Calculated properties

formula & symmetry & functional & remark & result \\
\hline
InGaTeS5 & P1 & r2SCAN0 & doubtful: it includes the strain energy of another functional's geometry & energy of mixing ΔE_mix (reference states: In2TeS5 and Ga2TeS5, both in space group P1) -0.979 meV/atom \\
Ti3Sn & Pmmn & DFT (PBEsol) & - & density of electronic states g(E) within roughly 0.2 eV on either side of the Fermi level 1.080 states/eV per atom \\